First-principles data

Crystal, System, Functional, Remark, Adsorption energy relative to the isolated gas-phase atom (positive = exothermic) [eV]
"a single Cu adatom on Si(100)-(2×1), with one OH and one H on each dimer, and every OH on the same side of the row", unreacted with the surface, r2SCAN+rVV10, this method missed its lab check; an atom lies within the surface, 2.33